Computed values

Q: What does HSE06 on r2SCAN geometries give for a Zn atom (bonded to 4 O at 1.95 to 1.98 Å) in low-density a-InGaZnO<sub>4</sub> model with ρ = 5.24 g·cm⁻³ (quenched structure 8, no defects) (remark: such values missed their lab check; a learned potential made the glass)?
A: The QCC C_Q for Zn-67 is 16.9 MHz.